Q: What does ωB97M-V//ωB97X-D3(BJ) give for the gas-phase dissociation AsCl2⁻ → AsCl + Cl⁻ (remark: not checked against measurements; a ground state's spin is unsure)?
A: The D(0 K) is 1.35 eV.

Q: What does ωB97M-V//ωB97X-D3(BJ) give for the gas-phase unimolecular decomposition of the InHCl cation to InCl + H⁺ (remark: not checked against measurements)?
A: The D(0 K) is 6.91 eV.

Task: estimate the ωB97M-V//ωB97X-D3(BJ) result for the gas-phase dissociation Me2NNH2⁺ → CH3N(CH2)NH2⁺ + H (parent molecule: 1,1-dimethylhydrazine) (remark: not checked against measurements).
Answer: D(0 K) 2.33 eV

Task: estimate the ωB97M-V//ωB97X-D3(BJ) result for the gas-phase unimolecular decomposition of the PtOCl cation to PtO + Cl⁺ (remark: not checked against measurements).
Answer: D(0 K) 5.79 eV

Q: What does ωB97M-V//ωB97X-D3(BJ) give for the gas-phase dissociation Sn(iPr)⁻ → Sn⁻ + iPr (remark: not checked against measurements)?
A: The D(0 K) is 1.69 eV.

Q: What does ωB97M-V//ωB97X-D3(BJ) give for the gas-phase dissociation GaCl(NMe2)⁻ → GaCl + NMe2⁻ (remark: not checked against measurements)?
A: The D(0 K) is 2.68 eV.

Task: estimate the ωB97M-V//ωB97X-D3(BJ) result for the gas-phase dissociation InMe(NHtBu)⁻ → InMe + NHtBu⁻ (remark: not checked against measurements).
Answer: D(0 K) 2.23 eV

Task: estimate the ωB97M-V//ωB97X-D3(BJ) result for the gas-phase dissociation SnMe3(SMe)⁺ → SnMe3 + SMe⁺ (remark: not checked against measurements).
Answer: D(0 K) 4.22 eV

Task: estimate the ωB97M-V//ωB97X-D3(BJ) result for the gas-phase dissociation SnCl2(OMe)⁺ → SnCl(OMe) + Cl⁺ (remark: not checked against measurements).
Answer: D(0 K) 6.45 eV

Q: What does ωB97M-V//ωB97X-D3(BJ) give for C2F5Cl⁺ → CF3CFCl⁺ + F (gas phase) (parent molecule: chloropentafluoroethane) (remark: not checked against measurements)?
A: The D(0 K) is 1.98 eV.

Task: estimate the ωB97M-V//ωB97X-D3(BJ) result for the gas-phase dissociation Si(vinyl)Cl3⁻ → SiCl3 + C2H3⁻ (remark: not checked against measurements).
Answer: D(0 K) 3.96 eV

Task: estimate the ωB97M-V//ωB97X-D3(BJ) result for the breakup of the free negative ion HfCl3(NSi2H6)⁻ into HfCl2(NSi2H6)⁻ and Cl fragments (remark: not checked against measurements).
Answer: D(0 K) 4.94 eV

Task: estimate the ωB97M-V//ωB97X-D3(BJ) result for the gas-phase reaction SnOI⁻ → SnI + O⁻ (remark: not checked against measurements).
Answer: D(0 K) 5.15 eV

Task: estimate the ωB97M-V//ωB97X-D3(BJ) result for the gas-phase dissociation Au(PMe3)⁻ (in loosely held pieces) → Au⁻ + PMe3 (remark: not checked against measurements).
Answer: D(0 K) 0.42 eV

Task: estimate the ωB97M-V//ωB97X-D3(BJ) result for the gas-phase unimolecular decomposition of the AuF3 cation to AuF2 + F⁺ (remark: not checked against measurements).
Answer: D(0 K) 6.45 eV

Q: What does ωB97M-V//ωB97X-D3(BJ) give for the gas-phase dissociation AcOnBu⁺ (rearranged) → CH3CH2CH2CH2OCO⁺ + CH3 (parent molecule: butyl acetate) (remark: not checked against measurements)?
A: The D(0 K) is 1.94 eV.

Q: What does ωB97M-V//ωB97X-D3(BJ) give for the reaction SiO⁺(g) → Si(g) + O⁺(g) (remark: not checked against measurements; unsure, as CCSD(T) disagrees)?
A: The D(0 K) is 10.54 eV.

Q: What does ωB97M-V//ωB97X-D3(BJ) give for the gas-phase dissociation HCO⁺ → CH⁺ + O (remark: not checked against measurements)?
A: The D(0 K) is 10.76 eV.

Task: estimate the ωB97M-V//ωB97X-D3(BJ) result for the gas-phase dissociation Al(iPr)3⁺ → Al(iPr)2⁺ + iPr (remark: not checked against measurements).
Answer: D(0 K) 1.24 eV

Task: estimate the ωB97M-V//ωB97X-D3(BJ) result for the breakup of the free negative ion TiCl2Br2⁻ into TiClBr2⁻ and Cl fragments (remark: not checked against measurements; unsure, as CCSD(T) disagrees).
Answer: D(0 K) 4.44 eV

Q: What does ωB97M-V//ωB97X-D3(BJ) give for the gas-phase dissociation SiHFI⁻ → SiHI⁻ + F (remark: not checked against measurements)?
A: The D(0 K) is 6.00 eV.

Q: What does ωB97M-V//ωB97X-D3(BJ) give for the gas-phase dissociation AlMe2(acac)⁻ → AlMe(acac) + CH3⁻ (acac: acetylacetonato) (remark: not checked against measurements)?
A: The D(0 K) is 4.49 eV.

Q: What does ωB97M-V//ωB97X-D3(BJ) give for SiHF2⁺ → SiF2⁺ + H (gas phase) (remark: not checked against measurements)?
A: The D(0 K) is 4.08 eV.

Q: What does ωB97M-V//ωB97X-D3(BJ) give for the gas-phase dissociation CHCl=CHCl⁺ → CHCl⁺ + CHCl (parent molecule: (Z)-1,2-dichloroethylene) (remark: not checked against measurements; a ground state's spin is unsure; the ion is twisted about the double bond)?
A: The D(0 K) is 6.26 eV.